Crystal; Symmetry; experiment; Theory; Calculated bandgap energy [eV]
InGeSiAs; I212121; -; DD-r2SCANH with spin-orbit coupling; 0.79
rhombohedral LaAlO3; R-3c; band gap 5.6 eV (perovskite); r²SCAN; 4.39
CaHf2SnS6; Pmc21; -; HSE06; 1.68
ordered Hf0.5Zr0.5O2; C2/m; -; HSE06; 5.77
Ni29Al5P5; P4mm; -; r²SCAN; 0.00
K2PtSb2; Cmcm; -; r2SCAN+rVV10; 0.40
Ca4NiO6; R-3c; -; HSE06; 3.04
ReRu2Ir; Cmcm; -; r²SCAN; 0.00
BaSrC3; Cm; -; HSE06; 0.99
Ca2ZnSn2O7; Cmc21; -; HSE06; 3.78
Cu17Te3S10; C2; -; r²SCAN; 0.00
Mg3IrO6; R-3; -; HSE06; 1.94
Hf2NI2; P-3c1; -; HSE06; 0.00
SrHfTeO6; P312; -; PBE0; 5.45
LiGeSi3As4; P2/m; -; HSE06; 1.27
ZrHgSiTe; P4/nmm; -; r2SCAN+rVV10; 0.00